| Crystal | Case | Theory | Remark | Result |
|---|---|---|---|---|
| SrHfO3 (perovskite, 8 f.u.) with 1 N-for-O and 1 F-for-O substitutions | most stable configuration found, fully relaxed, P1 symmetry, pseudocubic a ≤ b ≤ c, clamped single-domain values at 0 K | r²SCAN+rVV10 with PBEsol's Born charges and ε∞ | this method missed its lab check | ⟨εs⟩ 26.7; εs along a 26.5; static permittivity in the b direction 26.2; εc(0) 27.4 |
| rutile TiO2 supercell (8 formula units) with 1 Si substituting for Ti | monodomain P-1 phase in a (101) film epitaxially constrained to the RuO2 lattice, referred to ideal rutile axes, fixed strain, T = 0 K | DFT (LDA) | the same calculation in r2SCAN+rVV10 missed its lab check; undoped rutile TiO2 comes out much too soft | ⟨εs⟩ 93.4; through-thickness static relative permittivity 108; εs along a 87.7; static permittivity in the b direction 74.1; εc(0) 118 |
| polar orthorhombic (Pca21) HfO2 with Ca on 3.12% of the cation sites and compensating vacancies on 1.56% of the O sites | (111) film at -1% biaxial strain, one quasi-random Hf31CaO63 cell | DFT-r2SCAN | not checked against measurements | tr(ε^S)/3 (static, relative) 20.9; film k value (static, out-of-plane, fixed strain) 22.1; direction-averaged optical permittivity 4.65; εa at fixed strain (static, long axis) 18.7; static dielectric constant along b at fixed strain 22.2; static relative permittivity εr along the polar c-axis at constant strain 21.9 |
| polar Pca2₁ ZrO2 with cation-site fractions of 6.25% La and 6.25% Nb | (001) layer biaxially strained by -2%, one Zr28La2Nb2O64 quasirandom cell, no configurational averaging | r²SCAN+rVV10 | not checked against measurements | tr(ε^S)/3 (static, relative) 26.3; film k value (static, out-of-plane, fixed strain) 30.0; direction-averaged optical permittivity 5.14; εa at fixed strain (static, long axis) 21.8; static dielectric constant along b at fixed strain 27.0; static relative permittivity εr along the polar c-axis at constant strain 30.0 |
| charge-compensated Gd-doped tetragonal Hf0.5Zr0.5O2 (P42/nmc) with Gd on 6.25% of cation sites and vacancies on 1.56% of O sites | polar-phase (111) in-plane lattice, ε∥ = -1%, this phase in its lowest-energy epitaxial orientation, single quasirandom Hf15Zr15Gd2O63 supercell | r²SCAN+rVV10 | this method missed its lab check; the tetragonal cell is distorted, and is tetragonal only on average; functionals disagree widely | tr(ε^S)/3 (static, relative) 45.1; clamped static out-of-plane κ for a fourfold axis about 55° to the film normal 48.3; minimum principal value of the static relative permittivity tensor at fixed strain 22.8; middle principal static relative permittivity at fixed strain 36.2; highest principal static k value at fixed strain 76.2 |
| t-phase ZrO2 (space group P42/nmc) with 6.25 cation% Si | polar-phase (001) in-plane lattice, ε∥ = +1%, this phase in its lowest-energy epitaxial orientation, single quasirandom Zr30Si2O64 supercell | DFT (LDA) | the same calculation in r2SCAN+rVV10 missed its lab check; the tetragonal cell is distorted, and is tetragonal only on average | tr(ε^S)/3 (static, relative) 35.4; clamped static out-of-plane κ for a fourfold axis lying in the film plane 42.5; minimum principal value of the static relative permittivity tensor at fixed strain 20.4; middle principal static relative permittivity at fixed strain 30.6; highest principal static k value at fixed strain 55.1 |
| rutile TiO2 | (100) film at +1% biaxial strain, space group C2/m, the ideal rutile cell's axes, single domain at 0 K and fixed strain | r²SCAN+rVV10 with PBEsol's Born charges and ε∞ | this method missed its lab check; functionals disagree on whether it's polar; its symmetry isn't settled; undoped rutile TiO2 comes out much too soft | ⟨εs⟩ 690; through-thickness static relative permittivity 313; εs along a 313; static permittivity in the b direction 510; εc(0) 1260 |
| P21/c phase of ZrO2 | coherent with the (001) plane of the polar phase at 0% biaxial strain, in its own most stable orientation | r²SCAN+rVV10 | not checked against measurements | tr(ε^S)/3 (static, relative) 19.8; zero-frequency out-of-plane permittivity, strain-clamped, with the long axis along the film normal and an in-plane twofold axis 16.4; direction-averaged optical permittivity 4.92; minimum principal value of the static relative permittivity tensor at fixed strain 16.1; middle principal static relative permittivity at fixed strain 21.2; highest principal static k value at fixed strain 22.2 |